{"compound": "triclinic SnPb3Se2Te2", "space_group": "No. 1", "system": "As substituting for Te (next to 4 Pb and 2 Sn), substituted fraction x = 1/8", "method": "optB88-vdW", "remark": "doubtful: it includes the strain energy of another functional's geometry", "substitution energy E_sub [eV]": 1.2}
{"compound": "K2NiF4-type dicalcium silicate", "system": "Mg substituting for Ca, substituted fraction x = 1/10", "method": "DFT (LDA)", "remark": "doubtful: it includes the strain energy of another functional's geometry", "substitution energy E_sub [eV]": 2.0}
{"compound": "tetragonal Au2Ti", "space_group": "No. 139", "system": "Pd substituting for Au, substituted fraction x = 1/18", "method": "PET-OMat-S (machine-learned potential)", "substitution energy E_sub [eV]": -0.5}
{"compound": "HfTaAg", "space_group": "P4/nmm", "system": "Mo substituting for Ta, 1 in 8", "method": "DFT-r2SCAN", "substitution energy E_sub [eV]": -0.3}
{"compound": "tetragonal InNi2Mg", "space_group": "No. 123", "system": "Cu substituting for Mg, substituted fraction x = 1/8", "method": "DFT-PBEsol", "substitution energy E_sub [eV]": 0.6}
{"compound": "Mg4IrRhGe2", "space_group": "P-6m2", "system": "Al substituting for Ge (next to 3 Ir), 1 in 8", "method": "DFT-PBEsol", "substitution energy E_sub [eV]": -0.1}
{"compound": "orthorhombic lead zirconate (PbZrO3)", "space_group": "No. 55", "system": "S substituting for O (site 5 of 5), substituted fraction x = 1/24", "method": "DFT-r2SCAN", "remark": "doubtful: the cell isn't fully relaxed", "substitution energy E_sub [eV]": 3.0}
{"compound": "Rb2PdO2", "space_group": "Cmc21", "system": "K substituting for Rb (4-fold site), 1 in 12", "method": "DFT-HSE06", "substitution energy E_sub [eV]": -0.2}